Formula; Space group; System; Method; Result
Ag₂PbSnCl₆; R3, rhombohedral; -; DFT-PBEsol; electron band mass 0.94 m_e
CaCo₂Si₂; I4/mmm, tetragonal; -; DFT-r2SCAN; atomic volume 14.8 Å3/atom
Pb₂Sn₂SSe₃; Pmm2, orthorhombic; +0.75% uniaxial strain along [010]; DFT-r2SCAN; "longest Se–neighbour distance in the first coordination sphere 3.231 Å; mean transverse normal strain -0.010 %"
MgSc₂O₄; Imma, orthorhombic; -; PET-OMAD-S (machine-learned potential); "Hill-averaged shear modulus GH 71.89 GPa; Hill-averaged Young's modulus 186.7 GPa; Poisson's ratio (Voigt–Reuss–Hill average) 0.298; vL (polycrystal) 8.312 km/s; shear sound speed (polycrystalline) 4.457 km/s; Debye temperature ΘD from the average sound velocity 653.1 K"
TiCuAl₄; Cmmm, orthorhombic; -; DFT (LDA); atomic volume 17.4 Å3/atom
InAlS₃; R3c, rhombohedral; -3% uniaxial strain along [0001]; DFT-r2SCAN; "wavenumber of the lowest-lying optical phonon at the Brillouin zone centre (negative if imaginary) 90.06 cm^-1; directionally averaged lattice thermal conductivity κL at room temperature 4.009 W/m-K; lattice thermal conductivity perpendicular to the c axis at room temperature 3.647 W/m-K; κph ∥ c at room temperature 4.731 W/m-K; orientation-averaged phonon thermal conductivity at room temperature for isotopically pure material 4.016 W/m-K"
AlNbO₄ (aluminum orthoniobate); Cmmm, orthorhombic; -1% biaxial strain in the (100) plane; DFT-HSE06; atomic volume 10.0 Å3/atom
Y₂LuInO; P4/mmm, tetragonal; at 15 GPa; r²SCAN+rVV10; atomic volume 18.4 Å3/atom
Mo₂NiGa; F-43m, cubic; -; DFT (LDA); wavenumber of the lowest-lying optical phonon at the Brillouin zone centre (negative if imaginary) 142.4 cm^-1
Hf₂ZrAgN; P4/mmm, tetragonal; -; HISS; calculated band gap 0.00 eV
Li₃Lu₂ScS₆; P-31m, trigonal; -; DFT-r2SCAN; electron band mass 0.64 m_e
Rb2MoF4Br2; I4/mmm; -; r²SCAN+rVV10; atomic volume 22.6 Å3/atom